Computed values

Formula  Case  Functional  Remark  Result
indium gallium oxide (amorphous, 1 In per 1 Ga)  In atom (bonded to 6 O; 3.51 Å from the defect) at interstitial H (charge -1; as a hydroxyl; nearest metals Ga at 2.5 Å, In at 2.6 Å, In at 2.8 Å, In at 2.9 Å and In at 3.0 Å)  r2SCAN  not checked against measurements; a learned potential made the glass; metals trap two of the electrons, and in HSE06 such forms are almost never as stable as charge +1; includes a lasting rearrangement of the glass; without the cell's charged background, about 0.2 eV higher per unit of positive charge; with the core hole its sign may differ  initial-state In 1s core-level shift (CLS) from the mean In binding energy in the defect-free film -0.18 eV; initial-state indium 1s core-electron binding energy minus that of the same atom without the defect 0.01 eV
3-atom Ag cluster on Ru(0001), with a full layer of H in fcc hollows  without surface reaction  r2SCAN+rVV10  this method missed its lab check  energy of the heaped or upright form less the flat-lying form 0.29 eV